First-principles data

the reaction SiIN(CH3)2* → N(CH3)2* + SiI* on Si-terminated NbSi2(10-12) by harmonic transition-state theory on RPBE//rev-vdW-DF2 => log10 of the forward rate coefficient in s⁻¹ at 200 °C 10.3, log10 of the forward rate coefficient in s⁻¹ at 300 °C 10.9, log10 of the forward rate coefficient in s⁻¹ at 400 °C 11.3
amorphous InGaZnO4 (cooled at 3 K/ps), O atom (bonded to 1 Ga and 2 Zn; 3.83 Å from the defect) at an O vacancy holding two H (charge +2; as one H on metal and a hydroxyl; the missing O was bonded to 3 Ga; nearest metals Ga at 1.6 Å, Ga at 2.1 Å, Ga at 2.7 Å, Ga at 2.9 Å and In at 3.4 Å) by LAK on r2SCAN geometries (remark: such values missed their lab check; a learned potential made the glass; includes a lasting rearrangement of the glass; the sign means little, as η is near 1) => oxygen-17 quadrupolar coupling C_Q -4.13 MHz
reactant complex of the gas-phase abstraction MoH2Cp2 + CH3 → MoHCp2 + CH4, in the doublet electronic state by r2SCAN-D4//ωB97X-D3(BJ) (remark: not checked against measurements) => H(298 K) − ΣH(free reactants, 298 K) -4.0 kJ mol⁻¹
gas-phase reaction Ni(CO)3(NH3) → Ni(CO)2(NH3) + CO by CCSD(T)//PBE0-D3(BJ) (remark: the program warned about an electronic state) => BDE at 298 K 120.9 kJ mol⁻¹
wurtzite-phase ZnO(0001) ALD starting surface with 5.6 bridging hydroxyls (OH) per nm², reaction O-H* + O-ZnEt* → (O)2Zn* + C2H6 (later ligand exchange; following O-H* + ZnEt2 → O-ZnEt* + C2H6; the grafted Zn is bonded to one O and one OH of the surface), 1.08 nm² slab cell by r2SCAN+rVV10 (remark: the polar slab has an unscreened field) => net Bader charge of the reacting O atom at the saddle point -1.24 e, net Bader charge of the reacting H atom at the saddle point 0.37 e, net Bader charge of the reacting Zn atom at the saddle point 1.20 e, net Bader charge of the reacting C atom at the saddle point -0.31 e
cubic strontium titanium trioxide (Pm-3m, cubic), B_{Ti} defect, each chemical potential set to the energy per atom of the pure element by rev-vdW-DF2 with HSE06 band edges (remark: not checked against measurements) => defect formation energy at mid-gap 4.72 eV, defect charge state q (EF at midgap) -1 e
zb-AlN:Lu with Lu on 33.3% of cation sites, zero pressure, one Al32Lu16N48 SQS by HSE06 on r2SCAN+rVV10 geometries (remark: this method missed its lab check) => calculated band-gap energy (counting any defect levels) 3.93 eV
O vacancy in a stack of orthorhombic Hf0.5Zr0.5O2 between TiN(111) electrodes, d = 1.4 Å from the electrode's outermost plane, interface 2, 2 Hf + 3 Ti coordination, 6.3×10¹³ cm^-2 by HSE06 (remark: one site in one model; run without spin; not checked against measurements) => E^f at EF of the metal electrode, vs. O2 molecules 5.11 eV, gettering energy of this site's O into interior interstitial sites of the electrode (negative = favorable) 6.39 eV, scavenging energy for moving this site's O into an existing N vacancy in the electrode (negative = favourable) 0.73 eV, ΔE(O: this site → nearer interface), negative if favorable -0.38 eV
clean InP(110) surface, reaction GaCl(g) → GaCl* (adsorption of a growth species), periodic cell with a 1.47 nm² cross section by r2SCAN+rVV10 (remark: not checked against measurements) => adsorption energy (negative if bound) -1.56 eV
gas-phase reaction MoCl4(NCMe)2 → MoCl3(NCMe)2 + Cl, NCMe: acetonitrile by ωB97M-V//PBE0-D3(BJ) (remark: a ground state's spin is unsure) => BDE at 298 K 272.2 kJ mol⁻¹, reaction free energy at 298 K and 1 bar 231 kJ mol⁻¹, reaction free energy at 500 K and 1 bar 203 kJ mol⁻¹, reaction free energy at 700 K and 1 bar 175 kJ mol⁻¹
system of two uncharged Fe atoms in free space, lowest-lying state found, measured from the free-atom dissociation limit by scalar-relativistic CCSD(T) (remark: not checked against measurements) => pair interaction energy at an interatomic distance of 0.6 Å 561.3 eV, pair interaction energy at an interatomic distance of 0.7 Å 303.0 eV, pair interaction energy at an interatomic distance of 0.8 Å 172.8 eV, pair interaction energy at an interatomic distance of 0.9 Å 100.2 eV, pair interaction energy at an interatomic distance of 1 Å 57.47 eV, pair interaction energy at an interatomic distance of 1.1 Å 32.56 eV
Al(111) (clean surface), surface Al atom (bonded to 7 Al, and to F of the adsorbate; 0.3 Å above the adsorbate-free surface's top heavy atom) beside reacted WF6 (split into F5W (on Al) and F (on Al)), coverage = 0.91/nm2 by r2SCAN+rVV10 (remark: other products may be lower) => lower end of the Al–Al bond-length range 2.83 Å, maximum Al–Al bond length 3.01 Å, surface–adsorbate Al–F bond length 1.68 Å
a free-standing (110) film of 3 cation layers cut from polar orthorhombic (Pca21) Hf0.5Zr0.5O2, polar axis c, Hf and Zr in alternate planes, bare by HSE06 on r2SCAN+rVV10 geometries (remark: not checked against measurements; it may have no barrier to the lower form; only metastable; the k-mesh can miss a band edge) => bulk-based electron affinity of the surface with the higher vacuum level 0.84 eV, electron affinity from the bulk CBM at the surface with the lower vacuum level 0.81 eV
diffusion of S toward the bulk at the Al-terminated θ-CuAl2(001) surface, 1.4 S atoms/nm², from its most stable site on the surface to that 2.15 to 5 Å deep by r2SCAN+rVV10 on rescaled rev-vdW-DF2 geometries (remark: not checked against measurements) => overall energy barrier without zero-point correction 4.16 eV
amorphous In-Ga-Zn-O (In:Ga:Zn = 2:1:1), In atom (bonded to 6 O; 2.60 Å from the defect) at interstitial H (charge +1; as a hydroxyl; nearest metals Zn at 2.3 Å, Zn at 2.3 Å, In at 2.6 Å, Ga at 2.8 Å and In at 3.0 Å) by r2SCAN (remark: such values missed their lab check, which had only other elements; a learned potential made the glass) => indium-115 quadrupolar coupling C_Q -209 MHz, EFG asymmetry parameter η 0.74
a free-standing (-101) film of 8 cation layers cut from monoclinic (P21/c) HfO2, with 2 × (O replaced by 2 F) on each face per 35 Å² cell by r2SCAN+rVV10 (remark: not checked against measurements) => layer-averaged bond length for cation layer 1 (layer 1 outermost, both faces averaged) 2.045 Å, layer-averaged bond length for cation layer 2 (layer 1 outermost, both faces averaged) 2.115 Å, layer-averaged bond length for cation layer 3 (layer 1 outermost, both faces averaged) 2.122 Å, layer-averaged bond length for cation layer 4 (layer 1 outermost, both faces averaged) 2.124 Å
gaseous Si(SH)4⁺, doublet, cation of: tetrakis(sulfanyl)silane by ωB97X-D3(BJ) => q_Hirshfeld(Si) 0.29 e, least positive Hirshfeld charge on one sulfanyl ligand 0.10 e, most positive Hirshfeld charge on one sulfanyl ligand 0.26 e, Hirshfeld spin on Si 0.02, lowest Hirshfeld spin population on one sulfanyl ligand 0.00, highest Hirshfeld spin population on one sulfanyl ligand 0.49
bare (110)-oriented surface of rutile-structured TiO2, N atom (in C6H18HfN3; bonded to 2 C and Hf; N-C 1.45 to 1.47 Å, N-Hf 2.07 Å) of the adsorbed product of the step Hf(NMe2)4 → Hf(NMe2)3* + NMe2*, coverage = 0.87/nm2 by r2SCAN ΔSCF on r2SCAN+rVV10 geometries (remark: its lab check passed, but had no case like this; the product may have lower forms) => N 1s binding energy (referenced to the vacuum level of the adsorbate-free surface, calibrated to one measured line) 403.57 eV
gaseous Ti(CH2SiMe3)Cl3, name: trichloro(trimethylsilylmethyl)titanium by ωB97M-V//ωB97X-D3(BJ) (remark: not checked against measurements; the ion is at best metastable) => adiabatic IP 9.21 eV
dipolar dissociation (DD) channel e⁻ + NbFCl → F⁻ + [NbCl]⁺ + e⁻ (gas phase) by B2GP-PLYP-D3(BJ)//ωB97X-D3(BJ) (remark: not checked against measurements) => thermochemical threshold Eth(0 K) 10.28 eV
amorphous Si3N4 with 4.3 NH2 and 4.3 NH per nm², reaction N-H* + Mo(NtBu)2(NMe2)2 → N-Mo(NtBu)2(NMe2)* + HNMe2 (Mo(NtBu)2(NMe2)2 = bis(tert-butylimido)bis(dimethylamido)molybdenum) at a full inhibitor layer of acetic acid (bound by AcOH + NH2* → C2H3O2* + NH3; 4.3 per nm²), 1.16 nm² cell by r2SCAN+rVV10 (remark: not checked against measurements; an unconfirmed saddle; its edge-sharing tetrahedra may be unusually reactive; one patch of a glass that a learned potential made; the slab has a lower form) => transition-state level, with the zero of energy at the separated reactants 1.22 eV, ΔETS, inhibited minus uninhibited surface, each at its best site 1.64 eV
trigonal Ni2Al3 (01-11) surface (P-3m1, trigonal), outer planes as cut: Ni/Al/Ni/Al at depths of 0.0/0.5/1.1/1.4 Å, axes: 4.0 × 4.0 × 4.9 Å by rev-vdW-DF2 (remark: not checked against measurements) => E_vac − EF 4.68 eV
Si-N cleavage reaction in silicon nitride wet etching by aqueous HF2⁻ (model cluster SiF3-NH2), associative attack at 1 molar etchant, with 3 more water molecules included explicitly by ωB97M-V/C-PCM//B3LYP-D4 (remark: this method missed its lab check) => ΔG(TS4) vs. separated reactants (Si-N breaks, H transfer, 25 °C) -35.4 kJ mol⁻¹, free energy of the product complex with respect to the isolated reactants at 25 °C -99.1 kJ mol⁻¹
isolated neutral Be–Rb atom pair, lowest-lying state found, measured from the free-atom dissociation limit by scalar-relativistic ωB97M-V (remark: not checked against measurements) => pair interaction energy at an interatomic distance of 0.35 Å 934.4 eV, pair interaction energy at an interatomic distance of 0.4 Å 676.1 eV, pair interaction energy at an interatomic distance of 0.45 Å 495.6 eV, pair interaction energy at an interatomic distance of 0.5 Å 370.3 eV, pair interaction energy at an interatomic distance of 0.6 Å 220.3 eV, pair interaction energy at an interatomic distance of 0.7 Å 141.5 eV
3C-gallium monophosphide, Zn_{i} defect, N_defect = 1e20 cm^-3, charge state +2, free-carrier scattering omitted by HSE06 (partly with r2SCAN force constants) + T-matrix and Boltzmann transport (remark: the same calculation in r2SCAN missed its lab check on dopants that give free carriers; the defect's scattering is probably a little low) => average inverse phonon lifetime due to defects at 0.5 THz 0.011 ns⁻¹, average inverse phonon lifetime due to defects at 1 THz 0.26 ns⁻¹, average inverse phonon lifetime due to defects at 1.5 THz 2.8 ns⁻¹, average inverse phonon lifetime due to defects at 2 THz 30 ns⁻¹, average inverse phonon lifetime due to defects at 3 THz 78 ns⁻¹
monoclinic (P21/c) Hf0.5Zr0.5O2 with Sc on 3.12% of the cation sites and Ta on 3.12% of the cation sites, stress-free, one quasi-random Hf15Zr15ScTaO64 cell by r2SCAN+rVV10 (remark: not checked against measurements) => BH 180 GPa, modulus of rigidity (Hill average) 98 GPa
ZrO2, tetragonal, S.G. P42/nmc, 6.25% of cation sites occupied by Ce, εxx = εyy = -2% referred to the polar phase's (111) plane, this phase's own lowest-energy orientation, one SQS realization, Zr30Ce2O64 by r2SCAN (remark: not checked against measurements; the tetragonal cell is distorted, and is tetragonal only on average) => orientationally averaged ε∞ 4.98
α-cristobalite SiO2(101) with 4.9 Q³ silanols/nm², O atom (in C6H17HfN2O; bonded to H and Hf; accepting an H bond from O) of the adsorbed product of the step O-Hf(NEtMe)3* + H2O → O-Hf(NEtMe)2(OH)* + HNEtMe (earlier: Hf(NEtMe)4 binds at O-H and loses NEtMe as HNEtMe), coverage = 0.61/nm2 by r2SCAN ΔSCF on r2SCAN+rVV10 geometries (remark: its lab check passed, but had no case like this; the product may have lower forms) => O 1s binding energy (referenced to the vacuum level of the adsorbate-free surface, calibrated to one measured line) 537.12 eV, O 1s core-level shift with respect to the substrate line -0.86 eV, O 1s XPS shift due to initial-state effects, measured from the substrate's own peak -0.70 eV, screening component of the substrate-referenced oxygen 1s binding-energy shift -0.16 eV
4H-carborundum, N_{C} defect, 4H, hex. C site, net charge +1, excl. free-carrier scattering, orientation avg. by PBEsol (partly with r2SCAN force constants) + T-matrix and Boltzmann transport (remark: the same calculation in r2SCAN missed its lab check on dopants that give free carriers; the defect's scattering is probably a little low) => number density of defects degrading the 300 K lattice thermal conductivity by 10% 3.7e+20 per cm³
cubic Mo (molybdenum) (Im-3m, cubic), free-standing (110) slab, 1.34 nm thick,, 6-atomic-layer film with current flowing along [1-1-1] at 300 K by PBEsol + non-self-consistent spin-orbit coupling on rescaled r2SCAN geometries (remark: not checked against measurements) => ballistic electrical conductance per unit width with a rigid -0.2 eV shift of the Fermi level 22.9 G₀/nm, ballistic electrical conductance per unit width with a rigid -0.1 eV shift of the Fermi level 23.5 G₀/nm, ballistic electrical conductance per unit width with a rigid +0.1 eV shift of the Fermi level 25.8 G₀/nm, ballistic electrical conductance per unit width with a rigid +0.2 eV shift of the Fermi level 27.6 G₀/nm
gas-phase negative ion formation via e⁻ + CH2FCl → CH2F + Cl⁻ by PBE0-D3(BJ)//ωB97X-D3(BJ) (remark: not checked against measurements) => thermochemical threshold Eth(0 K) 0.04 eV
silicon on the Ru sublattice at the Σ3 (111)[1-10] symmetric tilt grain boundary in RuAl with the CsCl structure, solute coverage of 1.62 nm⁻² by LAK + Landauer transport (remark: the same calculation in r2SCAN missed its lab check on pure metals' clean boundaries; may not be converged) => ΔγGB (specific resistance change from the clean GB) 0.49 fΩ m², specific resistance 2.02 fΩ m², mean probability of electron backscattering at the interface 73.7 %, Landauer–Büttiker conductance per unit area 0.3645 ×10¹⁵ S/m²